DFT results

Task: estimate the r2SCAN result for GeSi3O8 (space group P2/m) (lattice parameters set to SnSi3O8 values).
Answer: computed VBM–CBM gap 3.8 eV

Q: What does PBE give for a freestanding sheet of CdI2 (under an in-plane biaxial strain of +4%)?
A: The energy relative to the unstrained structure is 15.59 meV/atom and the average in-plane stress (tensile positive) is 1.081 N/m.

Q: What does SCAN give for HfSiC2 (space group P63mc)?
A: The harmonic mean of the directional hole effective masses is 1.223 mₑ.

Q: What does HSE06@PBE give for Ge3Si3N8 (space group Pm) (-1.5% strain applied along the [010] axis)?
A: The computed VBM–CBM gap is 4.9 eV.